Calculated properties

According to HSE06, Sn at the Al position in rhombohedral Ca2MgAl3 [#166] (1-in-24 replacement) has a ΔE_sub of -0.48 eV.